DFT results

Calculations on gaseous MoF5Cl⁻ (doublet, anion of: chloropentafluoromolybdenum) with ωB97X-D3(BJ) yield a shortest Mo-F distance (center to ligand) of 1.844 Å, a longest Mo-F distance (center to ligand) of 1.896 Å, a Mo-Cl distance of 2.359 Å, a smallest Cl-Mo-F angle of 90 degrees, a largest Cl-Mo-F angle of 180 degrees and a smallest F-Mo-F angle of 89 degrees. With PBE0-D3(BJ), we obtain for gaseous MoF2(OH)3 a shortest Mo-F distance (centre to ligand) of 1.817 Å, a longest Mo-F distance (centre to ligand) of 1.917 Å, a shortest Mo-O distance (centre to ligand) of 1.859 Å, a longest Mo-O distance (centre to ligand) of 1.872 Å, an intrinsic atomic orbital charge on the central Mo of 1.95 e and a Bader charge on the central Mo of 2.71 e.